We ran LC-ωPBE-D3(BJ)/SMD//B3LYP-D4 on the aqueous oxidation of the Si-B bond of SiH2(OH)-BH3⁻ (a cluster model of boron-doped silicon) by H2O2 with NH3 (3 further explicit waters, etchant at 1 mol/L, its parts already together, one-step oxidation) (remark: this method missed its lab check; the change with temperature is unreliable) and found that its base-10 logarithm of the per-bond Eyring rate in s⁻¹ at 80 °C and a pre-associated etchant concentration of 1 mol L⁻¹ is -8.3.
We ran r2SCAN-D4/SMD//B3LYP-D4 on aqueous-phase Si–C scission by OH⁻ in the SiF$_3$-CH$_2$CH$_2$SiH$_3$ cluster model of SiC or SiCO (associative pathway, 3 additional explicit waters, etchant concentration 1 mol/L) (remark: this method missed its lab check; the change with temperature is unreliable) and found that its log10 of the per-bond transition state theory rate in s⁻¹ at 80 °C in 1 M etchant is -5.9.
When the breaking of the Si-O bond of Si(OH)$_3$-OH with H$_3$PO$_4$ as the aqueous etchant (associative pathway, 4 additional explicit waters, etchant concentration 1 mol/L) is calculated with ωB97M-V/C-PCM//B3LYP-D4 (remark: this method missed its lab check; the change with temperature is unreliable), the log10 of the per-bond transition state theory rate in s⁻¹ at 80 °C in 1 M etchant is 1.2 and the log10 of the per-bond transition state theory rate in s⁻¹ at 160 °C in 1 M etchant is 1.4.
We ran r2SCAN-D4/SMD//B3LYP-D4 on the aqueous cleavage of the Si-Br bond of Si(SiH3)3-Br (a cluster model of silicon after a halogen's etch) by HF2⁻ (1 further explicit water, etchant at 1 mol/L, associative path) (remark: this method missed its lab check; the change with temperature is unreliable; rough, as its top isn't a saddle; with so few waters the barrier may be far off) and found that its log10 of the per-bond transition state theory rate in s⁻¹ at 80 °C in 1 M etchant is 6.7.
We ran r2SCAN-D4/SMD//B3LYP-D4 on Ge-O bond breaking by acid hydrolysis (H$_3$O⁺, aqueous) in the Ge(OH)$_3$-OGe(OH)$_3$ cluster model of GeO$_2$ (associative pathway, 6 additional explicit waters, etchant concentration 1 mol/L) (remark: this method missed its lab check; the change with temperature is unreliable; probably too high, as the hydronium must stay beside the bond) and found that its log10 of the per-bond transition state theory rate in s⁻¹ at 80 °C in 1 M etchant is 5.8 and its log10 of the per-bond transition state theory rate in s⁻¹ at 160 °C in 1 M etchant is 4.8.
When hydrolysis of the B-O bond in B(OH)$_2$-OSi(OH)$_3$ (a borosilicate glass cluster model) by water in aqueous solution (no additional explicit H2O molecules, 1 mol/L etchant, direct route without an adduct) is calculated with DLPNO-CCSD(T)/CBS//B3LYP-D4 plus ωB97M-V/SMD solvation (remark: this method missed its lab check; the change with temperature is unreliable), the lg(k/s⁻¹) per bond from Eyring theory in pure H2O at 80 °C is -10.1 and the lg(k/s⁻¹) per bond from Eyring theory in pure H2O at 160 °C is -6.8.
We ran ωB97M-V/C-PCM//B3LYP-D4 on the aqueous etch step in which acid hydrolysis with H$_3$O⁺ breaks the Si-N bond of Si(NH$_2$)$_2$-NH in silicon nitride modeled as the ring cluster Si(NH$_2$)$_2$NH(SiH$_2$NH)$_3$ (associative pathway, 3 additional explicit waters, etchant concentration 1 mol/L) (remark: this method missed its lab check; the change with temperature is unreliable; probably overstates the barrier, as another protonated group would leave first; ωB97M-V's Si-N barriers are far below those from measured etch rates) and found that its log10 of the per-bond transition state theory rate in s⁻¹ at 80 °C in 1 M etchant is 3.4 and its log10 of the per-bond transition state theory rate in s⁻¹ at 160 °C in 1 M etchant is 5.1.
When the wet-etch step in which H$_3$PO$_4$ in water breaks the Y-O bond of the Y$_2$O$_3$ cluster model YF$_2$(H$_2$O)-OY(OH)$_2$(H$_2$O) (3 additional explicit water molecules, 1 M etchant, pathway in which the metal first binds the incoming group) is calculated with PBE0-D3(BJ)/SMD//B3LYP-D4 (remark: this method missed its lab check; the change with temperature is unreliable; rough, as its top isn't a saddle; the metal has fewer neighbors than in many solids, so may react far more easily than its film; the metal may hold too few waters; ωB97M-V's barriers on metals are below measured ones; forms with a further bridge, which can be much lower, were left out), the log10 of the per-bond transition state theory rate in s⁻¹ at 80 °C in 1 M etchant is 8.1 and the log10 of the per-bond transition state theory rate in s⁻¹ at 160 °C in 1 M etchant is 8.8.
We ran PBE0-D3(BJ)/SMD//B3LYP-D4 on Si-Si bond cleavage in Si(SiH$_3$)F$_2$-SiH$_3$ (a cluster model of silicon) by F⁻ in aqueous solution (associative path, 1 extra explicit water, 1 M etchant) (remark: this method missed its lab check; the change with temperature is unreliable; rough, as its top isn't a saddle; with so few waters the barrier may be far off) and found that its log10 of the per-bond transition state theory rate in s⁻¹ at 80 °C in 1 M etchant is 2.9.
We ran LC-ωPBE-D3(BJ)/SMD//B3LYP-D4 on the aqueous cleavage of the Si-N bond of SiF3-NHSiH3 (a cluster model of silicon nitride) by water (1 further explicit water, in pure water, associative path) (remark: this method missed its lab check; the change with temperature is unreliable; ωB97M-V's Si-N barriers are far below those from measured etch rates) and found that its lg(k/s⁻¹) per bond from Eyring theory in pure H2O at 80 °C is 3.2 and its lg(k/s⁻¹) per bond from Eyring theory in pure H2O at 160 °C is 3.4.
We ran r2SCAN-D4/SMD//B3LYP-D4 on HF$_2$⁻ attack on an Al(OH)F(H$_2$O)-NHAl(OH)$_2$(H$_2$O) cluster representing AlN with Al–N bond rupture in aqueous medium (3 additional explicit water molecules, 1 M etchant, pathway in which the metal first binds the incoming group) (remark: this method missed its lab check; the change with temperature is unreliable; rough, as its top isn't a saddle; the metal has fewer neighbors than in many solids, so may react far more easily than its film; the metal may hold too few waters; ωB97M-V's barriers on metals are below measured ones; forms with a further bridge, which can be much lower, were left out) and found that its log10 of the per-bond transition state theory rate in s⁻¹ at 80 °C in 1 M etchant is 7.2.
When the aqueous SiHF$_2$-SiH$_3$ + H2O reaction assisted by NH$_3$ (Si–Si cleavage in a cluster model of silicon) (associative pathway, 3 additional explicit waters, etchant concentration 1 mol/L) is calculated with LC-ωPBE-D3(BJ)/SMD//B3LYP-D4 (remark: this method missed its lab check; the change with temperature is unreliable), the log10 of the per-bond transition state theory rate in s⁻¹ at 80 °C in 1 M etchant is 2.5.
We ran LC-ωPBE-D3(BJ)/SMD//B3LYP-D4 on the aqueous cleavage of the Ti-O bond of TiF3-OSi(OH)3 (a cluster model of a silicate of Ti) by H3PO4 (3 further explicit waters, etchant at 1 mol/L, a path on which the metal first binds the new group) (remark: this method missed its lab check; the change with temperature is unreliable; the metal has fewer neighbors than in many solids, so may react far more easily than its film; the metal may hold too few waters; ωB97M-V's barriers on metals are below measured ones; forms with a further bridge, which can be much lower, were left out) and found that its log10 of the per-bond transition state theory rate in s⁻¹ at 80 °C in 1 M etchant is 5.7 and its log10 of the per-bond transition state theory rate in s⁻¹ at 160 °C in 1 M etchant is 7.0.
We ran r2SCAN-D4/SMD//B3LYP-D4 on the aqueous cleavage of the Si-Si bond of SiF3-SiH2PH2 (a cluster model of phosphorus-doped silicon) by F⁻ (associative pathway, 3 additional explicit waters, etchant concentration 1 mol/L) (remark: this method missed its lab check; the change with temperature is unreliable) and found that its log10 of the per-bond transition state theory rate in s⁻¹ at 80 °C in 1 M etchant is 3.7.
When the wet-etch step in which HF in water breaks the Hf-O bond of the HfO$_2$ cluster model Hf(OH)$_3$-OHf(OH)$_3$ (6 additional explicit water molecules, 1 M etchant, pathway in which the metal first binds the incoming group) is calculated with ωB97M-V/C-PCM//B3LYP-D4 (remark: this method missed its lab check; the change with temperature is unreliable; the metal has fewer neighbors than in many solids, so may react far more easily than its film; the metal may hold too few waters; ωB97M-V's barriers on metals are below measured ones; forms with a further bridge, which can be much lower, were left out), the log10 of the per-bond transition state theory rate in s⁻¹ at 80 °C in 1 M etchant is 6.7.
We ran LC-ωPBE-D3(BJ)/SMD//B3LYP-D4 on Si–N bond cleavage in Si(NH$_2$)(OH)$_2$-N(SiH$_3$)$_2$ (a silicon nitride cluster model) by HF$_2$⁻ with NH$_4$⁺ in aqueous solution (reactants plus 3 explicit H2O, preformed etchant complex conc. 1 M, associative mechanism) (remark: this method missed its lab check; the change with temperature is unreliable; probably overstates the barrier, as another protonated group would leave first; ωB97M-V's Si-N barriers are far below those from measured etch rates) and found that its base-10 logarithm of the per-bond Eyring rate in s⁻¹ at 80 °C and a pre-associated etchant concentration of 1 mol L⁻¹ is 7.0.
We ran ωB97M-V/C-PCM//B3LYP-D4 on the aqueous cleavage of the Si-Si bond of SiH2(NH2)-SiH3 (a cluster model of silicon-rich nitride) by F⁻ (associative pathway, 3 additional explicit waters, etchant concentration 1 mol/L) (remark: this method missed its lab check; the change with temperature is unreliable) and found that its log10 of the per-bond transition state theory rate in s⁻¹ at 80 °C in 1 M etchant is 2.0.
We ran r2SCAN-D4/SMD//B3LYP-D4 on water attack on cluster-modeled SiGe (GeH$_2$F-SiH$_3$) with Ge-Si bond rupture in aqueous solution (neat H₂O, direct path not via an adduct, 3 added explicit H₂O) (remark: this method missed its lab check; the change with temperature is unreliable; ωB97M-V's barriers for Ge and SiGe are far above those from measured etch rates) and found that its lg(k/s⁻¹) per bond from Eyring theory in pure H2O at 80 °C is -11.0 and its lg(k/s⁻¹) per bond from Eyring theory in pure H2O at 160 °C is -8.0.
When F⁻-induced Si-N bond cleavage of SiF$_2$-NH within the SiF$_2$NH(SiH$_2$NH) ring in aqueous solution, modelling silicon nitride (associative pathway, 3 additional explicit waters, etchant concentration 1 mol/L) is calculated with ωB97M-V/C-PCM//B3LYP-D4 (remark: this method missed its lab check; the change with temperature is unreliable; ωB97M-V's Si-N barriers are far below those from measured etch rates), the log10 of the per-bond transition state theory rate in s⁻¹ at 80 °C in 1 M etchant is 6.4.
When the aqueous cleavage of the Si-O bond of Si(SiH3)3-OH (a cluster model of silicon) by F⁻ (associative pathway, 3 additional explicit waters, etchant concentration 1 mol/L) is calculated with r2SCAN-D4/SMD//B3LYP-D4 (remark: this method missed its lab check; the change with temperature is unreliable; rough, as its top isn't a saddle), the log10 of the per-bond transition state theory rate in s⁻¹ at 80 °C in 1 M etchant is -0.4.
We ran ωB97M-V/C-PCM//B3LYP-D4 on the ring-opening reaction between aqueous H$_2$PO$_4$⁻ and the strained-SiO$_2$ model compound Si(OH)$_2$O(SiH$_2$O)$_2$ via Si–O scission at Si(OH)$_2$-O (associative pathway, 3 additional explicit waters, etchant concentration 1 mol/L) (remark: this method missed its lab check; the change with temperature is unreliable) and found that its log10 of the per-bond transition state theory rate in s⁻¹ at 80 °C in 1 M etchant is 3.9 and its log10 of the per-bond transition state theory rate in s⁻¹ at 160 °C in 1 M etchant is 3.6.
We ran LC-ωPBE-D3(BJ)/SMD//B3LYP-D4 on scission of the Si-O bond of Si(C$_2$H$_5$)(CH$_3$)$_2$-OSiH$_3$ by water in aqueous medium, with Si(C$_2$H$_5$)(CH$_3$)$_2$-OSiH$_3$ a cluster model of a silylated oxide or low-k film (neat H₂O, direct path not via an adduct, 3 added explicit H₂O) (remark: this method missed its lab check; the change with temperature is unreliable) and found that its lg(k/s⁻¹) per bond from Eyring theory in pure H2O at 80 °C is -8.6 and its lg(k/s⁻¹) per bond from Eyring theory in pure H2O at 160 °C is -6.0.
We ran DLPNO-CCSD(T)/CBS//B3LYP-D4 plus ωB97M-V/SMD solvation on HF$_2$⁻-induced Si–O bond scission in Si(CH$_3$)(OH)$_2$–OSiH$_3$ (low-k OSG cluster model) in aqueous solution (no additional explicit waters, 1 M etchant, associative pathway) (remark: this method missed its lab check; the change with temperature is unreliable; with so few waters the barrier may be far off) and found that its log10 of the per-bond transition state theory rate in s⁻¹ at 80 °C in 1 M etchant is 6.2.
We ran r2SCAN-D4/SMD//B3LYP-D4 on the aqueous cleavage of the Si-O bond of Si(OH)3-OSi(OH)F2 (a cluster model of SiO2) by HF2⁻ (3 further explicit waters, etchant at 1 mol/L, associative path) (remark: this method missed its lab check) and found that its log10 of the per-bond transition state theory rate in s⁻¹ at 25 °C in 1 M etchant is 5.6.